Ge3N8Si3 (space group Cc) by PET-OMAD-S+D3(BJ) (machine-learned potential) => volume per atom 11.3 Å^3/atom